Within r2SCAN+rVV10, CaRu2Al2B (calcium ruthenium aluminum boride) in P4/mmm, no. 123 is found to have a density of 5.29 g/cm³, an energy above competing phases of 45 meV/atom, a cohesive energy of 5.42 eV/atom and a states at Fermi level of 0.36 per eV per atom. HfZrH (hafnium zirconium hydride) in Cmme, no. 67 was studied in r²SCAN, where its density equals 9.15 g/cm³, its energy above competing phases equals 46 meV/atom, its cohesive energy equals 5.07 eV/atom and its states at Fermi level equals 0.70 per eV per atom. Within r²SCAN, YIrP (yttrium iridium phosphide) in P-6m2, no. 187 is found to have a density of 9.16 g/cm³, a cohesive energy of 6.17 eV/atom and a states at Fermi level of 0.636 per eV per atom. Within r²SCAN, LiBa2(BO3)F2 in P-421m is found to have a density of 4.99 g/cm³ and a cohesive energy of 5.70 eV/atom.